DFT results

Q: What does HSE06-D3(BJ)//r²SCAN+rVV10 give for the reaction N-H* + N-Zr(NMe2)3* → (N)2Zr(NMe2)2* + HNMe2 (later ligand exchange; following N-H* + Zr(NMe2)4 → N-Zr(NMe2)3* + HNMe2; the grafted Zr is bonded to one NH and one NH2 of the surface) on β-Si3N4(0001) with respective NH2 and NH surface densities of 6.0 and 6.0 nm⁻² (1.50 nm² surface cell) (remark: may be largely strain)?
A: The calculated E_LUMO − E_HOMO of the thin slab after the step (surface states counted, any volatile product removed) is 3.98 eV, the highest occupied level of the slab relative to the vacuum level after the reaction and removal of any gaseous product is -5.10 eV and the slab LUMO energy relative to vacuum after the reaction step (any gaseous product removed) is -1.12 eV.

Q: What does HSE06-D3(BJ)//r²SCAN+rVV10 give for the etch step (*Si)GeCl3 + HF(g) + H2O(g) → *SiH + GeCl3F(g) + H2O(g) (HF breaking the last Ge-Si back bond, with H2O as the proton's relay) on hydrogen-terminated silicon (111) with one Si-H bond per top-layer atom (1.15 nm² supercell) (remark: its k-points omit Γ, so the gap may be too wide)?
A: The calculated pre-reaction bandgap of the thin slab with surface states is 1.85 eV, the pre-reaction highest occupied energy level of the slab with respect to vacuum is -5.97 eV, the vacuum-referenced lowest unoccupied eigenvalue of the slab prior to the step is -4.12 eV, the calculated E_g of the thin slab at the TS, surface states included is 1.58 eV, the calculated post-step slab gap (thin slab, incl. surface states, free of gaseous products) is 1.85 eV and the highest occupied energy level of the slab relative to vacuum after the reaction step and removal of any gaseous product is -5.30 eV.

Q: What does HSE06-D3(BJ)//r²SCAN+rVV10 give for the etch step (*Ge)2Ge(OH)2 + H2O(g) + H2O(g) → (*Ge)Ge(OH)3 + *GeH + H2O(g) (H2O breaking the Ge-Ge back bond, with a second H2O as the proton's relay; once the site has reacted with 1 H2O) on Ge(100)-(2×1), with one H on each dimer atom (1.28 nm² cell) (remark: its k-points omit Γ, so the gap may be too wide)?
A: The calculated pre-reaction bandgap of the thin slab with surface states is 1.81 eV, the pre-reaction highest occupied energy level of the slab with respect to vacuum is -5.14 eV, the vacuum-referenced lowest unoccupied eigenvalue of the slab prior to the step is -3.34 eV, the calculated E_g of the thin slab at the TS, surface states included is 1.69 eV, the calculated post-step slab gap (thin slab, incl. surface states, free of gaseous products) is 1.86 eV and the highest occupied energy level of the slab relative to vacuum after the reaction step and removal of any gaseous product is -5.09 eV.

Task: estimate the r²SCAN+rVV10 result for the etch step (*O)3Si(OSi(CH3)3) + HCl(g) → (*O)3SiCl + Si(CH3)3(OH)(g) (HCl replacing OSi(CH3)3) on amorphous SiO2 with 2.1 OSiMe3 and 2.1 OH per nm² (at the Si that starts bonded to O at 1.59, O at 1.61, O at 1.65 and O at 1.65 Å, whose 1.59 Å bond breaks, 1.45 nm² cell) (remark: one patch of a glass that a learned potential made; one site of one small amorphous model; the saddle covers only a later part of the step).
Answer: calculated E_g of the thin slab at the TS, surface states included 5.68 eV